U3Bi4 (I-43d): theory against experiment

Net moment: calculated: r2SCAN+rVV10 0 μB/atom | expt.: 0.643 μB (saturation moment per atom, Th3P4 type); 0.686 μB (saturation moment per atom, Th3P4 type)
Density: calculated: r2SCAN+rVV10 12.13 g/cm³ | expt.: 12.57 g/cm³ (body-centred cubic); 12.59 g/cm³ (cubic)
Formation energy: calculated: r2SCAN+rVV10 -0.305 eV/atom | expt.: -267 kJ/mol, or -0.395 eV/atom (formation enthalpy, 298 K)
Lattice constant a: calculated: GGA-PBEsol 9.216 Å | expt.: 9.35 Å (Th3P4 type); 9.368 Å (Th3P4 type); 9.36 Å (Th3P4 type, x-ray diffraction); 9.369 Å (Th3P4 type)